Calculated properties

Q: What does a search for surface states (r²SCAN) give for ordered In0.5Al0.5P [P-4m2] (remark: may differ on a face or cut of like energy)?
A: The calculated portion of the bandgap spanned by surface states is 0.67 eV, the calculated band gap narrowing due to occupied surface states is 0.04 eV and the calculated band gap narrowing due to unoccupied surface states is 0.63 eV.